rev-vdW-DF2 run on CH4 adsorbate on Ni2Al3(10-11), Al-terminated finished: adsorption-induced change in zero-point energy = 0.02 eV, Bader charge on the adsorbate (net) = -0.04 e, change in work function due to adsorption of one adsorbate per 1.21 nm² = -0.07 eV, highest-frequency harmonic mode of the adsorbate = 3052 cm^-1
rev-vdW-DF2 run on RhCp(CO)2 adsorbed on Rh(100) (remark: an adsorbate's ring lies on the surface, and has nearly left its metal) finished: adsorption-induced change in zero-point energy = -0.14 eV, Bader charge on the adsorbate (net) = -0.60 e, change in work function due to adsorption of one adsorbate per 1.82 nm² = -0.23 eV, highest-frequency harmonic mode of the adsorbate = 3094 cm^-1